Compound  Symmetry  System  Theory  Result  experiment
rhombohedral Mn$_{4}$FeTe$_{5}$  No. 166  -  DFT-r2SCAN  mean atomic volume 24.1 Å^3/atom  -
triclinic Ni$_{5}$MnTi$_{2}$O$_{12}$  No. 1  -  r²SCANh  theoretical electronic band gap 1.99 eV  -
CaZr2N3  C2/m  -  DFT-r2SCAN  reflectance contrast between polarisations at 555 nm 2 points  -
orthorhombic ordered CdSb$_{0.5}$As$_{0.5}$  No. 19  temperature: 600, bands: hse06, carriers: electrons, doping: 19  phonons at Γ and the response to a field (r²SCAN+rVV10)  static dielectric constant used in AMSET 30.3; effective polar optical phonon energy 11 meV  -
triclinic OsMo$_{2}$Te$_{4}$  No. 2  temperature: 600, bands: hse06, carriers: holes, doping: 19  strained cells' levels (r²SCAN, without spin-orbit coupling)  hole deformation potential 2.3 eV  -
triclinic TlBaLaSi$_{3}$O$_{9}$  No. 2  -  DFT-r2SCAN  ΔH$_{f}$ -3.05 eV atom⁻¹  -
orthorhombic HgCdZn  No. 69  -  r²SCAN+rVV10  ΔH$_{f}$ 0.06 eV atom⁻¹  -
orthorhombic Ca$_{3}$AlSb$_{3}$  No. 62  -  DFT-HSE06  theoretical smallest direct band-gap energy E$_{g}$,dir 0.76 eV  band gap = 0.65 eV
Y2CS  R-3m  -  DFT-HSE06  total magnetic moment per atom 0.00 μB/atom  -
cubic Ca$_{2}$HgSn  No. 225  -  DFT-r2SCAN  mean atomic volume 27.9 Å^3/atom  -
Ag3Sn2Ge3P6  I-43m  temperature: 900, bands: hse06, carriers: electrons, doping: 19  AMSET without the carriers' screening of phonons (r²SCAN's bands fitted to HSE06's, with spin-orbit coupling)  electron mobility at 900 K (AMSET) 153 cm²/(V s); second-best-axis μ$_{n}$ at 900 K computed with AMSET 153 cm²/(V s); relative contribution of polar optical phonons to electron scattering in the pure crystal at 900 K 89 %; inverse electron lifetime due to polar phonons in the impurity-free crystal at 900 K 24.0 per ps; μ$_{n}$ from AMSET at 900 K and 10¹⁹ electrons/cm³ 131 cm²/(V s); electron conductivity σ$_{n}$ at 900 K (10¹⁹ electrons/cm³, AMSET) 447 S/cm  -
rhombohedral LiSr$_{2}$La$_{3}$Al$_{2}$Ta$_{2}$O$_{15}$  No. 167  -  DFT-r2SCAN  bulk modulus 157 GPa  -
TaNiOs  Pnma  -  DFT-r2SCAN  mean atomic volume 14.1 Å^3/atom  -
triclinic Hg$_{2}$ReO$_{5}$  No. 2  -  DFT-r2SCAN  bulk modulus 19 GPa  -
Sn2SbAs  R-3m  -  DFT-r2SCAN  ΔH$_{f}$ 0.01 eV atom⁻¹  -
rhombohedral TlInSe$_{2}$ (10-17)  No. 166  -  DFT-r2SCAN  γ$_{surf}$ 0.23 J m⁻²  -